Computed values

Si(110), with one H on each top Si atom, reaction Si-H* + PH3 → Si-PH2* + H2, 1.25 nm² cell
functional: r²SCAN+rVV10
product-state length of the newly formed P–Si bond: 2.28 Å

Si₀.₇₅Ge₀.₂₅(001) 2×1, H-covered, strained to Si, −1.0%, reaction PH3(g) + H* → PH2* + H2(g) (exchange with a surface group; the two bonds swap partners) at a surface Si atom, slab model with a 2.36 nm² lateral cell
functional: r²SCAN+rVV10
remark: one random arrangement of the alloy
bond distance of the new P-Si bond in the product state: 2.27 Å

clean p(2×2)-reconstructed Si₀.₅Ge₀.₅(100) surface with asymmetric dimers, reaction PH2(tBu) → PH(tBu)* + H* (PH2(tBu) = (tert-butyl)phosphine), 1.22 nm² of surface per supercell
functional: r²SCAN+rVV10
remark: one random arrangement of the alloy
product-state length of the newly formed P–Si bond: 2.26 Å
product-state length of the newly formed H–Ge bond: 1.54 Å